Computed values

the aqueous cleavage of the Si-O bond of Si(OSi(OH)3)2F-OSi(OH)3 (a cluster model of SiO2) by acid hydrolysis with H3O⁺ (3 additional explicit water molecules, 1 M etchant, associative mechanism) was studied in LC-ωPBE-D3(BJ)/SMD//B3LYP-D4 (remark: this method missed its lab check; in ωB97M-V/SMD it lies below a neighboring minimum, so is no barrier from that side; probably too high, as the hydronium must stay beside the bond), where its Gibbs free energy of the second transition state (H transfer) relative to the separated reactants at 25 °C equals 89.7 kJ mol⁻¹ and its Gibbs free energy of TS3 (Si-O bond cleavage and H transfer) relative to the separated reactants at 25 °C equals 88.1 kJ mol⁻¹.

the dication [Ni(C₄H₁₃N₃)(H₂O)₃]²⁺ in water (octahedral, triplet, ligand bound by 3 amine N; ligand, in any protonation state: diethylenetriamine) was studied in B3LYP-D4/C-PCM with 12 explicit outer waters, where its mean Ni–N_amine distance equals 2.109 angstrom, its average Ni–O_w bond distance equals 2.138 angstrom, its number of solute–H···OH₂ hydrogen bonds to the outer waters equals 7 and its hydrogen-bond number N_HB (donor: outer waters, acceptor: solute) equals 2.

Within DFT (r2SCAN), an O atom (bonded to 3 In; 1.56 Å from the defect) at interstitial H (charge +1; as a hydroxyl; nearest metals Zn at 2.4 Å, In at 2.6 Å, Ga at 2.6 Å, In at 2.8 Å and In at 2.9 Å) in amorphous phase of InGaZnO₄ (270 K/ps quench) (remark: such values missed their lab check; a learned potential made the glass) is found to have a ¹⁷O quadrupolar coupling constant C_Q of 4.55 MHz and an electric field gradient asymmetry parameter of 0.47.

Within rev-vdW-DF2, the reaction SiCl3CH3* → SiCl2CH3* + Cl* on Ru(0001) (remark: this method missed its lab check) is found to have a reaction barrier measured from the adsorbed reactant of 0.43 eV and an apparent activation energy relative to the gas-phase reactant of -0.23 eV.

An O atom (bonded to 4 In; 3.33 Å from the defect) at an O vacancy (charge 0; the missing O was bonded to 2 In and 1 Ga; nearest metals In at 1.6 Å, In at 1.8 Å, Ga at 2.8 Å, In at 3.2 Å and In at 3.9 Å) in amorphous mixed oxide of indium, gallium and zinc in the atomic proportions 4:1:1 was studied in DFT (r2SCAN) (remark: not checked against measurements; a learned potential made the glass; includes a lasting rearrangement of the glass; with the core hole its sign may differ), where its initial-state contribution to the O 1s binding energy shift from the average over O atoms in the defect-free film equals -0.37 eV and its ΔE_B(O 1s, initial state) with respect to the same site in the defect-free cell equals -0.10 eV.

an O vacancy holding one H in amorphous Ga-Zn oxide (Ga:Zn = 1:2) (mean over 4 sites with 2 Ga + 1 Zn around the site) was studied in hybrid DFT (HSE06) (remark: a learned potential made the glass; not checked against measurements; leaves out levels buried in the valence band; some of its traps are shallow in r2SCAN, and may ionise in a larger cell), where its E_KS − E_CBM for the filled defect level, q = -1 equals -1.37 eV.

Within HISS, the peroxide state of self-trapped holes (charge +2) in amorphous Ga-Zn oxide with cation ratio Ga:Zn = 1:5 (mean of sites at the valence band edge, Fermi level at the conduction band edge, with respect to the perfect film) (remark: a learned potential made the glass; not checked against measurements, and a related check on crystals missed) is found to have a formation energy in charge state +2 of 4.79 eV.

gaseous SiMe2(NEtMe) (name: (ethylmethylamido)dimethylsilicon) was studied in ωB97M-V//ωB97X-D3(BJ), where its r_rms (ionized orbital, vertical ionization) equals 1.9 angstrom.